Task: estimate the PBEsol+D3(BJ) result for CuIn2Bi (space group R3m, rhombohedral).
Answer: density of states N(E) averaged over approximately EF ± 0.2 eV 0.445 states/eV per atom and average electron speed at the Fermi level 8.968 10⁵ m/s

Task: estimate the GGA-PBEsol result for Hf3GeN (space group Cmcm, orthorhombic) (-0.8% biaxial strain in the (100) plane).
Answer: density of states N(E) averaged over approximately EF ± 0.2 eV 0.387 states/eV per atom, total energy per atom referenced to zero strain 1.884 meV per atom and average in-plane stress (tensile positive) -2.161 GPa